Compound, Symmetry, Case, Theory, Remark, Result
WSi2, #139, "C11b-type, uniaxial deformation normal to the (110) plane, zero transverse strain", r2SCAN, -, "lowest phonon frequency at 6% tensile strain (small-supercell wavevectors, translational modes excluded, negative if imaginary) 3.25 THz; lowest phonon frequency at 9% tensile strain (small-supercell wavevectors, translational modes excluded, negative if imaginary) 2.70 THz"
the reaction HCOOH* → CHOH* + O* on Ru(10-11), -, -, r²SCAN+rVV10//rev-vdW-DF2, the same calculation in rev-vdW-DF2 missed its lab check, "intrinsic activation energy of the surface step, from the adsorbed reactant 0.64 eV; E_TS − E(gas-phase reactant) -0.71 eV"
amorphous phase of In-Ga-Zn-O with 5:1:6 cation stoichiometry, -, "Zn atom (neighbours O at 1.93, 1.94, 2.05 and 2.38 Å; nearest metal In at 3.01 Å; 1.83 Å from the defect) at an O vacancy (charge +1; the missing O was bonded to 1 In and 3 Zn; nearest metals Zn at 1.8 Å, In at 2.0 Å, Zn at 2.5 Å, Zn at 2.8 Å and Zn at 3.7 Å)", r2SCAN, not checked against measurements; a learned potential made the glass; it may ionize in a larger cell; the isotropic part lacks core polarization; this form is never the stable one in HSE06, ⁶⁷Zn Fermi contact coupling constant 89.0 MHz; ⁶⁷Zn HFC tensor principal value of least magnitude 82.0 MHz; principal ⁶⁷Zn hyperfine coupling constant of intermediate magnitude 84.0 MHz; ⁶⁷Zn hyperfine tensor eigenvalue of greatest magnitude 101 MHz
amorphous Al2O3 with 7.2 OH per nm², -, "reaction Hf(NEtMe)4 → Hf(NEtMe)3* + NEtMe* (Hf(NEtMe)4 = tetrakis(ethylmethylamido)hafnium), 2.22 nm² cell, gas at 10 Pa", transition-state theory on HSE06-D3(BJ)//r²SCAN+rVV10, r2SCAN+rVV10 missed its lab check on sticking probabilities; includes a surface proton's move; one patch of a glass that a learned potential made; the slab has a lower form; with estimated vibrations, "log10 k_fwd (k_fwd in s⁻¹, adsorbed reactant) at 250 °C 3.7"
a-SiO2 with a surface OH coverage of 4.1 per nm², -, "reaction O-[C3H9Si]* + ZrCl4 → O-ZrCl3* + [C3H9Si]Cl at a full inhibitor layer of (dimethylamino)trimethylsilane (bound by SiMe3(NMe2) + H* → SiC3H9* + C2H7N; 2.8 per nm²), at a gas pressure of 10 Pa, in a 1.45 nm² simulation cell", transition-state theory on rev-vdW-DF2//r²SCAN+rVV10, not checked against measurements; one patch of a glass that a learned potential made; the slab has a lower form; with estimated vibrations, "log10 k_fwd (k_fwd in s⁻¹, adsorbed reactant) at 250 °C -4.4"
Ca2MgPd2, #71, "monocrystalline with (011) top facet, current flow along [100], zero surface specularity", r²SCAN + a Boltzmann size-effect model, not checked against measurements; its bulk resistivity comes from a calculation that missed its lab check, electrical resistivity as a 5 nm thin film at 295 K 16.0 uOhm cm; electrical resistivity as a 10 nm thin film at 295 K 11.2 uOhm cm; electrical resistivity as a 20 nm thin film at 295 K 8.61 uOhm cm
β-Si3N4(0001) surface with 6.0 NH2 and 6.0 NH groups per nm², -, "etch step (*N)2Si(OH)2 + HCOOH(g) → (*N)Si(OCHO)(OH)2 + *NH (HCOOH breaking the Si-N back bond; once the site has reacted with 1 H2O; the site also has a dative bond to *NH2), cell area 1.50 nm²", r²SCAN+rVV10, -, Bader charge of the reacting N at the TS -2.24 e; Bader charge of the reacting Si at the TS 3.25 e; Bader charge of the reacting H at the TS 0.56 e
a 4-atom Al cluster on Al(111), -, "lowest form found, unreacted with the surface", r²SCAN+rVV10, this method missed its lab check, "energy released per atom when isolated adatoms aggregate into the cluster (positive if exothermic) 0.43 eV; energy cost of splitting off one atom as an isolated adatom 0.62 eV; E/atom above the bulk metal 0.44 eV; cohesive energy per atom of the adsorbed cluster, including its bonding to the surface, vs. free atoms (positive = bound) 3.29 eV; energy to split into supported clusters of 2 and 2 atoms 0.89 eV"
amorphous phase of In-Ga-Zn-O with 4:2:3 cation stoichiometry, -, "In atom (bonded to 5 O at 2.02 to 2.25 Å), pristine, quenched model 3", HSE06 on r²SCAN geometries, "such values missed their lab check, which had only other elements; a learned potential made the glass", quadrupole coupling constant C_Q of ¹¹⁵In 220 MHz
HfSi, Pnma, "jump of one host Si atom into a neighboring Si vacancy, 2.45 Å jump with fractional vector -0.09, 0.5, 0.28", r²SCAN + a wind-force scattering model, this method missed its lab check; its sign is often wrong in transition metals, "wind effective charge–resistivity product K for current along the hop direction (negative if the atom is pushed with the electrons) -101 uOhm cm; K (= Z*_w·ρ, I ∥ b, negative along the electron flow) 71 uOhm cm; electron-wind coefficient K = Z*_wind ρ for current along c (negative for a push along the electron flow) -370 uOhm cm"
reaction step from WOF4* and BH2* to WOF3* and BH2F* on the W(110) facet, -, -, rev-vdW-DF2, this method missed its lab check, transition-state energy relative to the separately adsorbed reactants 0.77 eV
gas-phase ion-pair formation e⁻ + VO(OMe)2 → V(OMe)2⁺ + O⁻ + e⁻, -, -, B2GP-PLYP-D3(BJ)//ωB97X-D3(BJ), not checked against measurements, thermodynamic energy threshold E_thr at 0 K 11.92 eV